RuO2/o-Hf0.5Zr0.5O2/RuO2 stack in short circuit ((001)-oriented Pca2_1 film, O-terminated (100) electrodes), 8 cation planes thick, ordered alloy, rutile RuO2 strained to fit the film, abrupt single-domain model, polarization counted from cubic fluorite, with 1/2 O removed for each outermost cation at its top interface, polarized away from the top interface
functional: LDA on r²SCAN+rVV10 geometries
remark: not checked against measurements; an energy is sensitive to spin; the reference film became distorted at an interface; includes any change in the interface's reconstruction
O extraction energy from the stoichiometric interface (μ_O from O2 at 0 K, no correction applied): 2.77 eV per O removed